Calculated properties

According to HSE06, F on O's site next to F on O's site in HfSiO4 (I41/amd) (charge +1, spin 1/2, about C2 symmetry, nucleus: Hf with 8 O at 2.11 to 2.31 Å, 5.52 Å from the atom with the most spin, mean of 2 alike) (remark: this charge is never the stable one) has a N↑ − N↓ in the atom's Voronoi cell of 0.001 electrons and a d-orbital spin population in the atom's PAW sphere of 0.001 electrons. According to r²SCAN+rVV10, the band of the C-H stretch of CH bonded to two C and Hf (4 modes per cell) at the reacting site after the step O-H* + Hf(MeCp)2Me(OMe) → O-Hf(MeCp)Me(OMe)* + MeCpH on α-cristobalite SiO2(101) slab bearing 4.9 single silanols (≡Si-OH) per square nanometer of surface (1.6 nm² cell) (remark: not checked against measurements; the product may have lower forms) has a surface-normal component of the infrared intensity per cell of 3.7 km/mol. At the optB88-vdW on rev-vdW-DF2 geometries level, an ordered monolayer of the thiol C11H25NS (R-SH → RS* + ½ H2, R = 11-aminoundecyl) on bare Ag(111) (remark: not checked against measurements; without the metal adatoms that real thiolates bind; a small difference, which magnifies errors) shows a reaction energy per additional molecule as coverage goes from 3.97 to 4.63 nm⁻² (negative if favourable) of -2.2 eV and a reaction energy per additional molecule as coverage goes from 4.63 to 5.56 nm⁻² (negative if favourable) of -1.8 eV. At the DD-PBE0 on HSE06 geometries level, Hf on Al's site next to La on Al's site in alpha-Al2O3 (R-3c) (charge 0, spin 1/2, about C3 symmetry) shows a total net spin on aluminum atoms of 0.02 electrons, a total net spin on hafnium atoms of 0.55 electrons, a total net spin on lanthanum atoms of 0.13 electrons and a total net spin on oxygen atoms of 0.30 electrons. At the optB88-vdW//rev-vdW-DF2 level, the Langmuir–Hinshelwood step CH3OH* + Cl* → CH3O* + HCl* on the (110) surface of Mo precovered with 8.9 Cl per nm² (1.12 nm² cell) (remark: the same calculation in rev-vdW-DF2 missed its lab check on clean surfaces' barriers; the layer rearranges into a higher form than its reference, and a lower one may exist; the saddle has no imaginary mode on a rigid slab) shows a reverse E_a relative to isolated adsorbed products of 0.84 eV. According to HSE06 on r²SCAN geometries, an In atom (bonded to 5 O; to 4 O without the defect; 2.45 Å from the defect) at interstitial H (charge +1; as a hydroxyl; nearest metals In at 2.4 Å, In at 2.6 Å, Ga at 3.0 Å, In at 3.1 Å and In at 3.3 Å) in amorphous In-Ga-Zn oxide (In:Ga:Zn = 3:2:1) (remark: such values missed their lab check, which had only other elements; a learned potential made the glass) has a ¹¹⁵In NMR quadrupolar coupling parameter C_Q of -329 MHz. According to HSE06, an O vacancy near the interface of amorphous Al2O3 on ZnO(11-20) (5.3 Å into the amorphous Al2O3 from interface 1, at a site bonded to 3 Al) (remark: one site in one model; one charge is only metastable; not converged with the cell's size; this method missed its lab check; includes rebonding) has an E_T,vert(0→+1) − E_V(ZnO) of 0.87 eV, a reorganization energy in the final charge state, q = 0 → +1 of 1.79 eV and a mass-weighted structural difference between the equilibrium geometries in charge states +1 and 0 of 7.3 amu^½ Å. According to PBEsol ΔSCF on r²SCAN+rVV10 geometries, a surface N atom (bonded to H and 3 Ti, and to Ti of the adsorbate; level with the adsorbate-free surface's top heavy atom; one of 2 alike) beside the adsorbed product of the step N-Ti(NEtMe)3* + NH3 → N-Ti(NH2)(NEtMe)2* + HNEtMe (earlier: Ti(NEtMe)4 binds at N-H and loses NEtMe as HNEtMe) on (111) surface of TiN with a full NH overlayer where the next nitrogen layer would lie (coverage 1.08 per nm²) (remark: its lab check passed, but had no case like this; an idealized termination; the product may have lower forms) has a BE(N 1s) relative to the Fermi edge with single-line experimental calibration of 396.84 eV and a N 1s core-level shift with respect to the substrate line of -0.59 eV. At the ωB97M-V/SMD//B3LYP-D4 level, the aqueous cleavage of the Si-Si bond of SiH(OSiH3)2-SiH3 (a cluster model of silicon's native oxide) by HF2⁻ with NH4⁺ (3 further explicit waters, etchant at 1 mol/L, its parts already together, an alternative to the lowest path found, associative path) (remark: this method missed its lab check) shows a Δ‡G at 25 °C (greatest increase from the reactants or any preceding local minimum) of 79.9 kJ mol⁻¹. According to harmonic transition-state theory on rev-vdW-DF2, the dissociation of adsorbed HCOOH into adsorbed HCOO and H on CH2CHCH2-precovered Rh(111) (3.0 CH2CHCH2 per nm²) (1.01 nm² cell) (remark: this method missed its lab check on clean surfaces' barriers) has a log10 of the rate constant of the forward reaction in s⁻¹ at 200 °C of 12.6, a log10 of the rate constant of the forward reaction in s⁻¹ at 300 °C of 12.7, a log10 of the rate constant of the forward reaction in s⁻¹ at 400 °C of 12.8 and a log10(k_rev/s⁻¹) at 300 °C, per site at unit coverages of 5.7. According to HSE06, Ga on Si's site in ZrSiO4 (I41/amd) (with the pure elements as reservoirs) (remark: not checked against measurements) has a defect formation energy at mid-gap of 3.92 eV, a stable charge state q at midgap E_F of -1 e, a defect formation energy at the valence band maximum (q = +1) of 6.12 eV, a defect formation energy at the valence band maximum (q = 0) of 6.45 eV and a defect formation energy at the valence band maximum (q = -1) of 7.15 eV. According to LDA on r²SCAN+rVV10 geometries, a slab model of the monoclinic Hf0.5Zr0.5O2 (-111) surface (P21/c, free-standing, 6 cation layers) (Hf and Zr in alternate planes, with 2 H2O taken up on each face, doped with 1 La for Hf and 1 interstitial H per 44 Å² cell, dopants in the second cation layer at the face with the higher vacuum level before doping) (remark: the same calculation in r2SCAN+rVV10 missed its lab check) has a segregation energy, E(La at site) − E(La at slab centre) of -0.132 eV per La.